{"compound": "In2AlAs3", "space_group": "I-4m2, tetragonal", "method": "PBE", "B0 [GPa]": 54}